{"formula": "Cu₂Al₃", "sg": "No. 164", "case": "freestanding [101̄0]-oriented nanowire, 0.74 nm in diameter,, 21 atoms per unit cell, composition Al₁₃Cu₈, T = 300 K, transport along the wire axis", "xc": "DFT (r2SCAN)", "remark": "not checked against measurements; partly reconstructed from the ideal cut", "ballistic conductance [G₀]": 2.92, "ballistic conductance per cross-sectional area [×10¹⁵ S/m²]": 0.528, "ratio to the bulk's ballistic conductance per area": 0.945, "ratio to the bulk's conductivity (at the same constant relaxation time)": 0.438}
{"formula": "hafnon (hafnium(IV) silicate)", "case": "interstitial Ni atom (Niᵢ)", "xc": "r2SCAN with HSE06 band edges", "remark": "a lower state may be missing; less sure for a partly filled d or f shell; the host's gap may be too narrow", "transition level above valence band (+2/+1) [eV]": 3.36, "transition level below conduction band (+2/+1) [eV]": 3.89, "transition level above valence band (+1/0) [eV]": 4.54, "transition level below conduction band (+1/0) [eV]": 2.71, "transition level above valence band (0/-2) [eV]": 5.88, "transition level below conduction band (0/-2) [eV]": 1.36}
{"formula": "Ti replacing Sc at the Σ = 3 (112)[11̄0] symmetrical tilt grain boundary in Cu3Au-type Al₃Sc", "case": "boundary loaded with 0.61 solute atoms per nm²", "xc": "PBEsol + Landauer transport", "remark": "the same calculation in r2SCAN missed its lab check on pure metals' clean boundaries; may not be converged", "specific resistance added to the clean boundary's [fΩ m²]": 0.020, "specific resistance [fΩ m²]": 1.76, "mean electron reflection probability [%]": 49.8, "Landauer conductance per area [×10¹⁵ S/m²]": 0.2832}
{"formula": "wurtzite AlN co-doped with Zn (8.33% of cation sites) and Zr (8.33% of cation sites)", "case": "uniform switching path through layered-hexagonal, (0001) film, ε_biax = +1%, one quasirandom Al₄₀Zn₄Zr₄N₄₈ cell", "xc": "DFT (r2SCAN)", "remark": "the same calculation in r2SCAN+rVV10 missed its lab check; real films switch at far lower fields", "intrinsic coercive field from the path's steepest slope (forward) [MV/cm]": 27.1, "intrinsic coercive field from the path's steepest slope (backward) [MV/cm]": 27.2}
{"formula": "otherwise clean Si(001)(2×1)", "case": "reaction AlCl2* → AlCl* + Cl* (decomposition of an adsorbed fragment; the group's Cl moves to a surface Si atom that is three or more bonds from its site) at neighbouring atoms of two dimers in one row (Si-AlCl2 and Si-Cl), A_cell = 2.36 nm²", "xc": "transition-state theory on HSE06-D3(BJ)//r2SCAN+rVV10", "remark": "r2SCAN+rVV10 missed its lab check on barriers; a higher saddle may lie on the way; the surface rearranged as it relaxed", "log10 of the rate constant of crossing the barrier in s⁻¹ (400 °C)": 10.7, "log10 of the rate constant of crossing the barrier in s⁻¹ (600 °C)": 11.0, "log10 of the rate constant of crossing the barrier in s⁻¹ (800 °C)": 11.2, "log10 of the rate constant of crossing the barrier in s⁻¹ (1000 °C)": 11.3}
{"formula": "CdTe (F-43m) at a substitutional Sb doping level of 9.0×10²⁰ cm⁻³ (Te-site dopant fraction x = 6.25%)", "case": "ordered neutral dopants, r2SCAN+rVV10 lattice parameters of the pristine host, spin-orbit coupling neglected", "xc": "TASK on r2SCAN geometries", "remark": "not checked against measurements", "Fermi level below the valence band edge (undoped host with as many holes in rigid bands) [eV]": 0.199, "density of states at the Fermi level (undoped host with as many holes in rigid bands) [per eV per cm³]": 7.1e+21}
{"formula": "interstitial H near the interface of SiO2 on relaxed Si0.25Ge0.75(001)", "case": "distance from interface 1 8.7 Å into Si₀.₂₅Ge₀.₇₅, charge +1 structure bonded to 1 Ge + 1 Si, charge -1 structure bonded to 1 Si", "xc": "hybrid DFT (HSE06)", "remark": "one site in one model; its depth differs with its charge; this method missed its lab check", "effective correlation energy U (charge 0) [eV]": -0.42}
{"formula": "cubic boron monoarsenide", "sg": "No. 216", "case": "complex of the B vacancy and an interstitial H atom (V_B–Hᵢ), charge -2, nearly C3v symmetry, atom: the defect's H, with 1 As as neighbours", "xc": "DFT (r2SCAN)", "remark": "the structure may be metastable in r2SCAN; may depend on the cell's size and k-points; nearly free or unstable along this axis, and far from harmonic", "on-site force constant (softest axis, with all other atoms held) [eV/Å²]": 0.01}